First-principles data

formula	symmetry	functional	elastic stiffness constant C13 [GPa]	elastic stiffness constant C33 [GPa]	elastic stiffness constant C44 [GPa]	isotropic Poisson ratio (VRH)	longitudinal acoustic velocity (polycrystalline average) [km/s]	transverse elastic wave velocity in the polycrystal [km/s]
WGeTi	I4mm	DFT (r2SCAN)	118.8	380.9	98.76	0.272	5.535	3.099